When Ce₃Ga in Pm3̄m (at a pressure of 1.5 GPa) is calculated with PBE+SOC, the average DOS within approximately ±0.2 eV of the Fermi level is 2.770 states/eV per atom and the mean carrier speed at the Fermi energy is 1.456 10⁵ m/s.